Simulation summary

Compound	Case	Theory	Remark	QCC C_Q for In-115 [MHz]
amorphous indium zinc oxide with an atomic In:Zn ratio of 5:1	In atom (bonded to 5 O; 3.86 Å from the defect) at an O vacancy holding two H (charge +2; as one H on metal and a hydroxyl; the missing O was bonded to 2 In and 1 Zn; nearest metals Zn at 1.8 Å, In at 2.2 Å, In at 2.5 Å, In at 3.4 Å and In at 3.4 Å)	LAK on r2SCAN geometries	such values missed their lab check, which had only other elements; a learned potential made the glass	201